Simulation summary

## tetragonal Ba3Sc2O5Te [#123], T/K = 300
r²SCAN results
a-axis lattice thermal conductivity of a single 100 nm grain: 3.7 W m⁻¹ K⁻¹
κL along b in a single 100 nm grain: 3.7 W m⁻¹ K⁻¹
c-axis κph within one 100 nm crystallite: 1.3 W m⁻¹ K⁻¹

## monoclinic Sr4BiO7 [#4]
r²SCAN results
specific isochoric heat capacity cv at T = 298 K: 0.384 J/(g K)

## orthorhombic Mg2NiO3 [#71]
PBEsol+U results
static εr: 11

## tetragonal Cu2HgSiS4 [#121]
r²SCAN + SOC results
remark: The undoped crystal's own electrons and holes change the coefficient by 10 μV/K or more up to 10¹⁸ per cm³ at 600 K and up to 10¹⁹ at 900 K, and the second set's often at heavier doping and lower temperature too. Those values, of which some even have their sign reversed, hang on the gap, and on giving electrons and holes the same relaxation time. r2SCAN usually makes a gap too narrow. HSE06 gives these bands a gap of 1.56 eV
intrinsic Seebeck coefficient at 600 K with DOS scattering: -537 μV/K
intrinsic Seebeck coefficient at 900 K with DOS scattering: -340 μV/K